Calculations on NiCu₇ in #12 with PET-OMat-S (machine-learned potential) yield a formation energy of 0.00 eV atom⁻¹.
Calculations on Rb2WO4 in C2/m (+2.25% biaxial strain in the (001) plane, other dimensions held) with PET-MAD-S 1.6+D3(BJ) (machine-learned potential) yield a strain energy of 4.258 meV atom⁻¹ and a mean in-plane normal stress in the tension-positive convention of 1.416 GPa.
Calculations on TiNbCN in #160 with optB88-vdW yield an electronic density of states near the Fermi level (within about 0.2 eV) of 0.345 states/eV per atom and a mean Fermi velocity ⟨vF⟩ of 6.256 10⁵ m/s.
With r²SCAN, we obtain for ScVI6 in P-31m (remark: doubtful: it includes the strain energy of another functional's geometry) a formation energy of -1.20 eV atom⁻¹.
With PET-OMAD-S (machine-learned potential), we obtain for In₂GaAlN₄ in #156 (P3m1 order with 10% unlike pairs) a formation energy of -0.44 eV atom⁻¹.
Calculations on Cs₂PtAuF₆ in #225 with GGA-PBEsol yield an electronic density of states near the Fermi level (within about 0.2 eV) of 0.176 states/eV per atom.
With PBE+D3(BJ), we obtain for In₃GaTeSe₃ in #156 (+2.4% biaxial strain in the (0001) plane) a length of lattice vector a of 4.146 Å, a unit cell dimension c of 16.26 Å, a density ρ of 5.340 g/cm^3, a nearest-neighbor distance averaged over all atoms of 2.674 Å, a shortest Te nearest-neighbour distance of 2.701 Å and a longest Te bond length in the first coordination shell of 2.701 Å.
With RPBE, we obtain for FePtNi₂ in #156 an electronic density of states near the Fermi level (within about 0.2 eV) of 1.217 states/eV per atom, a mean Fermi velocity ⟨vF⟩ of 2.566 10⁵ m/s, a spin polarization near the Fermi level of -69.31 % and a largest on-site spin moment of 2.834 μ_B.
Calculations on ordered Si₀.₅Ge₀.₅ in #156 (-1% uniaxial strain along [1-100]) with Tersoff (force field) yield a strain energy of 0.977 meV atom⁻¹ and a tension-positive uniaxial stress of -1.467 GPa.
Calculations on L11 CoPt in R-3m (spins alternating (11-20) planes) with GGA-PBEsol yield a net magnetization of 0.00 μB per atom. As measured, CoPt (tetragonal, P4/mmm) has a saturation moment per atom of 1.18 μB.
Calculations on BeZn₃Te₄ in #8 (+3% uniaxial strain along [001], other dimensions held) with MACE-MPA-0 (machine-learned potential) yield a strain energy of 6.597 meV atom⁻¹ and a tension-positive uniaxial stress of 2.455 GPa.
Calculations on L10 FePt (-0.8% biaxial strain in the (001) plane) with GGA-PBE (remark: without LO-TO splitting) yield a top zone-centre optical mode of 228 cm^-1.
With GGA-PBEsol, we obtain for Ga₄Al₄As₇Sb in #6 (-2% uniaxial strain along [001]) a length of lattice vector a of 7.050 Å, a b of 4.066 Å, a unit cell dimension c of 13.15 Å, a density ρ of 4.615 g/cm^3, a nearest-neighbor distance averaged over all atoms of 2.446 Å and a shortest As nearest-neighbour distance of 2.417 Å.
With PW91, we obtain for CdCrSSe in #160 an electronic density of states near the Fermi level (within about 0.4 eV) of 0.353 states/eV per atom and a largest on-site spin moment of 3.165 μ_B.
Calculations on Sr₂AlTaO₆ in #123 with GGA-PBEsol yield a length of lattice vector a of 3.921 Å, a unit cell dimension c of 7.792 Å, a density ρ of 6.641 g/cm^3, a nearest-neighbor distance averaged over all atoms of 2.078 Å, a shortest Sr nearest-neighbour distance of 2.583 Å and a longest Sr bond length in the first coordination shell of 2.958 Å.
With LDA, we obtain for GeSi₂N₄ in #11 (+1% biaxial strain in the (001) plane) a longest Si bond length in the first coordination shell of 1.754 Å and a strain perpendicular to the (001) plane of -0.764 %.